[r2SCAN+rVV10] LiInI (space group Cmcm, orthorhombic), wavelength: 610, thickness: 10: colour coordinate b* = 1, chroma in the L*a*b* color space = 7, flat-surface solar absorptance = 40 %, T_vis (daylight, 10 nm thick film) = 65 %, hyperbolic window width ΔE = 1.64 eV, reflectance difference between polarizations at 610 nm = 32 points
[r2SCAN+rVV10] CsMo3S3 (space group P63/m, hexagonal), wavelength: 633, thickness: 10: colour coordinate b* = -10, chroma in the L*a*b* color space = 10, flat-surface solar absorptance = 66 %, T_vis (daylight, 10 nm thick film) = 49 %, hyperbolic window width ΔE = 0.48 eV, reflectance difference between polarizations at 633 nm = 8 points